- IrSb (space group P6₃mc): GGA-PBEsol energy of formation 0.33 eV/atom